First-principles data

Crystal  Space group  Method  Remark  E_form [eV per atom]
potassium silver gallium sulfide KAgGa2S4  I-42m, tetragonal  LAK  doubtful: it includes the strain energy of another functional's geometry  -0.90